Calculated properties

r²SCAN gives YGaH6 in Fm-3m an elastic stiffness coefficient c44 of 11.10 GPa, a Poisson's ratio from the Hill-averaged bulk and shear moduli of 0.305, a polycrystalline longitudinal elastic wave velocity v_l of 5.555 km/s, a polycrystalline transverse sound velocity of 2.942 km/s and a Θ_D (elastic) of 405.0 K.